r²SCAN gives MoSi2 in P6_222 (C40 structure, uniaxial tension along [10-10], all other stress components relaxed) (remark: treated as a metal, though r2SCAN gives it a small gap) a distance between the Mo-Si neighbours that the load stretches most (at 0% tensile strain) of 2.669 Å, a distance between the Mo-Si neighbours that the load stretches most (at 1% tensile strain) of 2.698 Å, a distance between the Mo-Si neighbours that the load stretches most (at 2.5% tensile strain) of 2.742 Å, a distance between the Mo-Si neighbours that the load stretches most (at 5% tensile strain) of 2.821 Å, a distance between the Mo-Si neighbours that the load stretches most (at 7.5% tensile strain) of 2.906 Å and a distance between the Mo-Si neighbours that the load stretches most (at 10% tensile strain) of 2.996 Å. r2SCAN+rVV10 on rescaled r2SCAN geometries predicts that I bound to a monovacancy in W in Pm-3n (energetically preferred inequivalent W site, equilibrium vacancies, partial pressures of HI and H2 both 1 bar, compound formation excluded) (remark: not checked against measurements) has a log10 of the solubility in I atoms per host atom (100 °C) of -72.9, a log10 of the solubility in I atoms per host atom (400 °C) of -42.7 and a log10 of the solubility in I atoms per host atom (800 °C) of -28.7. r2SCAN+rVV10 predicts that the reaction O-SiH2(NEt2)* + O → O-SiH2(NEtCHMe)* + OH (hydrogen abstraction by a radical; following O-H* + SiH2(NEt2)2 → O-SiH2(NEt2)* + HNEt2; the grafted Si is bonded to one O of the surface) on α-cristobalite SiO2(101) at a hydroxyl coverage of 4.9 nm⁻² (one OH per silanol Si) (A_cell = 1.63 nm²) has a change in the cell's outward dipole (after the step, with any gaseous product gone, from the surface before the step) of 0.04 e Å. HSE06 predicts that a near-interface V_O–H defect in the o-Hf0.5Zr0.5O2(100)/a-SiO2 stack (located 5.9 Å inside the orthorhombic Hf0.5Zr0.5O2 layer from interface 1) (remark: one site in one model; shallow levels aren't counted; the passivant doesn't stay bonded at the defect; a nearby site is lower; a lower state of another sort isn't counted; its depth differs with its charge) has a stable charge with the Fermi level at the VBM of orthorhombic Hf0.5Zr0.5O2 of 3 e and a stable charge with the Fermi level at the CBM of orthorhombic Hf0.5Zr0.5O2 of -1 e. r2SCAN+rVV10 with HSE06 band edges gives Zr on Cd's site in zinc-blende CdTe in F-43m (with the pure elements as reservoirs) (remark: not checked against measurements) a formation energy with Fermi level in mid gap of 0.07 eV and a most stable charge with Fermi level in mid gap of 2 e. RPBE predicts that boundary diffusion of Ga in fcc Ir along the Σ11 (113)[1-10] symmetric tilt boundary (remark: the same calculation in r2SCAN missed its lab check) has an energy of the substitutional Ga above the most stable state of Ga there of 0.00 eV and an energy of the pair of substitutional Ga and a vacancy on Ir sites above the most stable state of Ga there of 1.05 eV. HSE06 predicts that N_O with added H near the a-HfO2/a-In2O3 interface (in the amorphous In2O3, 5.5 Å away from interface 1) (remark: one site in one model; its depth differs with its charge) has a net spin moment (charge state 0) of 0.00 μB. HSE06 gives a W–O defect pair (W_In–O_i) in bixbyite In2O3 (lowest formation energy configuration for each q) (remark: not checked against measurements) a transition level above valence band (+3/+1) of 1.11 eV. PBE0-D3(BJ)/SMD//B3LYP-D4 gives the aqueous reaction of HF2⁻ and NH4⁺ with Si(NH2)3-N(SiH3)2 (a model cluster for Si3N4) that breaks the Si–N bond (reactants plus 3 explicit H2O, preformed etchant complex conc. 1 M, associative mechanism) (remark: this method missed its lab check; probably overstates the barrier, as another protonated group would leave first; a lower path may exist; ωB97M-V's Si-N barriers are far below those from measured etch rates) a log10 of the Eyring rate per bond in s⁻¹ (25 °C, 1 mol/L of preassociated etchant) of -4.5. r²SCAN predicts that Cl on O's site next to Cl on O's site in Cu2O in Pn-3m (charge 0, atom: Cl with 6 Cu at 2.33 to 2.75 Å and 1 O at 2.84 Å, part of the defect) has a Bader charge of Cl (ground state) of -0.63 e. LC-ωPBE-D3(BJ)/SMD//B3LYP-D4 gives Si–Si bond oxidation in Si(SiH3)(OH)2-SiH3 (Si cluster model) by aqueous ClO⁻ (+3 explicit H2O, 1 M etchant, 1-step oxidation) (remark: this method missed its lab check; only the oxidant's O transfer was searched, and its Cl transfer may be much faster) a Gibbs energy barrier at 25 °C (largest rise from the reactants or any minimum reached first) of 48.2 kJ/mol and a log10 of the Eyring rate per bond in s⁻¹ (25 °C, 1 mol/L of etchant) of 4.4. rev-vdW-DF2//r2SCAN+rVV10 predicts that the etch step (*F)(*O)2(*OH)GaF2 → the surface without it + GaF3(g) (GaF3 leaving; once the site has reacted with 3 HF) on bare β-Ga2O3(010) (1.37 nm² cell) (remark: not checked against measurements; it's only for a move to another site; other bonds change too; the saddle may be that of another motion; the surface is metastable, as it has a lower form) has an overall barrier (largest rise from any state to a later one, desorption included) of 3.33 eV. r²SCAN gives a freestanding 1.83 nm thick membrane with (112) surface orientation, made of Pt2Si in I4/mmm (at 300 K, for charge transport in the [11-1] direction in a slab of 9 atomic planes) (remark: not checked against measurements) a ballistic conductance per width (Fermi level shifted by -0.2 eV) of 12.0 G₀/nm, a ballistic conductance per width (Fermi level shifted by -0.1 eV) of 12.1 G₀/nm, a ballistic conductance per width (Fermi level shifted by +0.1 eV) of 13.2 G₀/nm and a ballistic conductance per width (Fermi level shifted by +0.2 eV) of 13.2 G₀/nm. ωB97X-D3(BJ) predicts that the reactant complex of the gas-phase abstraction Rh(MeCp)(chd) + Br → Rh(cyclo[CH2CHCHCHCHCH])(MeCp) + HBr (doublet; chd: 1,3-cyclohexadiene) has a C-H distance (bond that the reaction breaks) of 1.10 Å, a C-H Mayer bond order (bond that the reaction breaks) of 0.91, a Br-H distance (bond that the reaction forms) of 2.70 Å and a Br-H Mayer bond order (bond that the reaction forms) of 0.00. r²SCAN predicts that an In atom (bonded to 6 O; 3.96 Å from the defect) at interstitial H (charge -1; as a hydroxyl; nearest metals Ga at 2.3 Å, In at 2.3 Å, In at 2.6 Å, In at 2.9 Å and Ga at 2.9 Å) in amorphous mixed oxide of indium, gallium and zinc in the atomic proportions 3:2:1 (remark: such values missed their lab check, which had only other elements; a learned potential made the glass; it may ionize in a larger cell; metals trap two of the electrons, and in HSE06 such forms are almost never as stable as charge +1) has a quadrupole coupling C_Q of ¹¹⁵In of 215 MHz and a field-gradient asymmetry η of 0.67. DD-PBE0 on r2SCAN geometries predicts that an additional tin atom in an a-C:H matrix with 36 atomic percent hydrogen (Fermi energy at midgap) (remark: not checked against measurements; the glass is a bond-switching model; no lower charge was tried) has a most stable charge state of 0.00 e. LAK on r2SCAN geometries predicts that an O atom (bonded to 2 Ga and 1 Zn; to 2 Ga and 2 Zn without the defect; 1.98 Å from the defect) at an O vacancy holding one H (charge +1; as H on metal; the missing O was bonded to 3 Ga; nearest metals Ga at 1.9 Å, Ga at 2.0 Å, Ga at 2.1 Å, Ga at 3.0 Å and Ga at 3.5 Å) in a-GaZnO (Ga:Zn = 5:1) (remark: such values missed their lab check; a learned potential made the glass) has a quadrupole coupling C_Q of ¹⁷O of 5.31 MHz. HSE06 on r2SCAN geometries predicts that an O atom (bonded to 2 In and 1 Zn; 3.25 Å from the defect) at an O vacancy holding two H (charge 0; as two H on metals; the missing O was bonded to 3 In and 1 Zn; nearest metals In at 1.7 Å, Zn at 2.3 Å, In at 2.4 Å, In at 2.7 Å and In at 3.6 Å) in amorphous In-Zn oxide (In:Zn = 1:3) (remark: such values missed their lab check; a learned potential made the glass) has a quadrupole coupling C_Q of ¹⁷O of 5.09 MHz. r2SCAN on HSE06 geometries gives an O–H defect pair (O_P–H_i) in zinc-blende InP in F-43m (charge +1, spin 1/2, about C3v symmetry, nucleus: P with 4 In at 2.55 to 2.56 Å, 8.11 Å from the atom with the most spin, mean of 3 alike) (remark: this charge is never the stable one) a net spin on the atom (in its Voronoi cell) of 0.016 electrons. r2SCAN+rVV10 gives the antipolar Pbca phase of ZrO2 with Tm substituted on 6.25% of the cation sites and 1.56% of the O sites vacant for charge compensation (fully relaxed, single Zr30Tm2O63 SQS) an effective coordination number of Tm of 6.4, a mean bond length of Tm of 2.239 Å, an effective coordination number of Zr of 6.7, a mean bond length of Zr of 2.147 Å, an effective coordination number of O of 3.4 and a mean bond length of O of 2.149 Å. r2SCAN on r2SCAN+rVV10 geometries gives a slab model of the orthorhombic Pca21 ZrO2 (001) surface (free-standing, 8 cation layers) (polar c axis, F⁻ adsorption on the positive face and F-for-O substitution on the negative face, 1 of each per 27 Å² surface cell) (remark: not checked against measurements; rough, as the bare film leaves this phase) an energy change from the bare film (per pair of charges put on the faces, taking up HF and giving off H2O, negative if favorable) of -1.287 eV. PBEsol on HSE06 geometries gives a Hf–vacancy defect pair (Hf_Al–V_Al) in sapphire (Al2O3) (charge -3, spin 1/2, about C1 symmetry, nucleus: Al with 6 O at 1.83 to 1.99 Å, 2.92 Å from the atom with the most spin) a quadrupole coupling eQVzz/h of ²⁷Al of 2.30 MHz and a net spin on the atom (in its Voronoi cell) of 0.012 electrons. r²SCAN gives interstitial O at the As core of the 60° perfect dislocation in GaAs in F-43m (Burgers vector 1/2⟨110⟩, line along ⟨110⟩, glide plane (111), core structure: glide set, with a 5/7 ring and a single period, one defect per 16.0 Å of line) (remark: this method missed its lab check in Si) a binding energy to the dislocation (positive if they attract, charge 0) of 1.06 eV. HSE06 gives N on O's site next to interstitial Zn in wurtzite ZnO in P63mc (in its lowest form at each charge) (remark: not checked against measurements) a transition level above the valence band top at a hydrostatic volume change of -1.5% (+2/+1) of 0.121 eV, a transition level above the valence band top at a hydrostatic volume change of +1.5% (+2/+1) of 0.216 eV, a transition level above the valence band top at -2% biaxial strain in the (001) plane (+2/+1) of 0.024 eV, a transition level above the valence band top at +2% biaxial strain in the (001) plane (+2/+1) of 0.352 eV, a transition level above the valence band top at -1% strain under uniaxial stress along [100] in the most favourable orientation (+2/+1) of 0.118 eV and a transition level above the valence band top at +1% strain under uniaxial stress along [100] in the most favourable orientation (+2/+1) of 0.165 eV.